Simulation summary

compound	symmetry	system	functional	remark	result
amorphous InGaZnO4	-	O atom (bonded to 2 In and 2 Ga; 3.15 Å from the defect) at an O vacancy (charge 0; the missing O was bonded to 1 In, 1 Ga and 2 Zn; nearest metals Zn at 1.5 Å, Ga at 2.0 Å, Zn at 2.3 Å, In at 2.9 Å and Ga at 3.3 Å)	LAK on r²SCAN geometries	such values missed their lab check; a learned potential made the glass	C_Q (e²qQ/h) of ¹⁷O -2.01 MHz
WC	P-6m2, hexagonal	freestanding 1.77 nm thick membrane with (10-10) surface orientation, made, 14 atomic layers, unlike faces with the top one C-terminated, 300 K, current along [1-210]	PBEsol + non-self-consistent spin-orbit coupling on rescaled r²SCAN geometries	not checked against measurements; functionals differ widely on its moments	ballistic Landauer conductance per unit width at μ − EF = -0.2 eV 15.3 G₀/nm; ballistic Landauer conductance per unit width at μ − EF = -0.1 eV 14.8 G₀/nm; ballistic Landauer conductance per unit width at μ − EF = +0.1 eV 11.3 G₀/nm; ballistic Landauer conductance per unit width at μ − EF = +0.2 eV 10.0 G₀/nm
amorphous BN (sp²-bonded) containing one interstitial In atom	-	Fermi level at mid-gap	r²SCAN+rVV10 on r²SCAN geometries	not checked against measurements; the glass is a bond-switching model	minimum-energy charge state q 1 e
a-HfO2 surface, OH coverage 6.7 nm⁻²	-	etch step *Hf + *OH + HCl(g) + H2O(g) → *Hf-Cl + H2O(g) + H2O(g) (HCl turning OH into H2O, with H2O as the proton's relay), 1.19 nm² cell	RPBE//r²SCAN+rVV10	not checked against measurements; no saddle was found; one patch of a glass that a learned potential made; the barrier from the intact adsorbed state is unknown	overall activation energy with desorption included, taken as the largest climb from any state to a later one 0.22 eV
pristine RuO2(110)	-	reaction aniline → C6H6N* + H* (by C-H scission), 1.18 nm² cell	optB88-vdW//r²SCAN+rVV10	r2SCAN+rVV10 missed its lab check on barriers; its electronic state is in doubt; r2SCAN+rVV10's magnetism here may be an artefact	transition-state energy relative to the adsorbed state 0.69 eV; ΔETS (vs. separated reactants) -1.78 eV
wurtzite ZnO	P6_3mc, hexagonal	diffusion of interstitial F, path: the lowest for long-range travel within one plane, charge -1	DFT-PBEsol	a rival form or path lies close; not checked against measurements	migration volume (positive if pressure raises the barrier) 1.3 Å^3; strain derivative of the migration barrier for biaxial strain in the (001) plane (tensile positive) -30 meV/%; (∂Em/∂ε)_min over orientations, uniaxial stress along [100], tension positive -38 meV/%; highest change in migration barrier per unit tensile strain over all orientations, uniaxial stress along [100] 21 meV/%
gaseous NbBr3	-	-	PBE0-D3(BJ)	-	shortest Nb-Br bond in the coordination sphere of the central atom 2.407 Å; longest Nb–Br distance from central atom to ligand 2.427 Å; central Nb atomic charge from intrinsic atomic orbitals 0.92 e; net Bader charge on the Nb center 1.59 e
amorphous SiO2 with 4.1 OH per nm²	-	reaction O-H* + AlMe3 → O-AlMe2* + CH4 (AlMe3 = trimethylaluminium) at a full inhibitor layer of acetic acid (bound by AcOH + OH* → C2H3O2* + H2O; 3.4 per nm²), 1.45 nm² cell, gas at 10 Pa	transition-state theory on rev-vdW-DF2//r²SCAN+rVV10	not checked against measurements; one patch of a glass that a learned potential made; the slab has a lower form; with estimated vibrations	lg(r_net / s⁻¹) per site, competing pathways excluded, T = 150 °C -1.2; lg(r_net / s⁻¹) per site, competing pathways excluded, T = 250 °C -1.2; lg(r_net / s⁻¹) per site, competing pathways excluded, T = 350 °C -1.3